Calculated properties

Crystal	Case	Method	Remark	Result
reaction RuCl4(g) + SiHCl3(g) → Ru(SiCl3)Cl3(g) + HCl(g)	-	transition-state theory with Eckart tunneling on PBE0-D3(BJ)//ωB97X-D3(BJ)	not checked against measurements; a ground state's spin is unsure	log10 k at 100 °C (high-pressure limit, k in cm³ molecule⁻¹ s⁻¹) -27.6; log10 k at 200 °C (high-pressure limit, k in cm³ molecule⁻¹ s⁻¹) -24.9; log10 k at 300 °C (high-pressure limit, k in cm³ molecule⁻¹ s⁻¹) -23.0; log10 k at 400 °C (high-pressure limit, k in cm³ molecule⁻¹ s⁻¹) -21.7
amorphous InGaZnO4 of low density (5.24 g/cm³)	hydroxyl's H at interstitial H (charge -1; with two electrons trapped on metals)	r2SCAN meta-GGA	such values missed their lab check, which had only other elements; a learned potential made the glass; some sites may ionize in a larger cell; some sites aren't minima in HSE06; most sites include a lasting rearrangement of the glass; most sites are probably less stable than at charge +1	mean magnitude of the ²H quadrupolar coupling constant C_Q over the 7 sites whose O is bonded to 1 In and 1 Zn 0.290 MHz; mean magnitude of the ²H quadrupolar coupling constant C_Q over the 4 sites whose O is bonded to 1 In and 2 Zn 0.276 MHz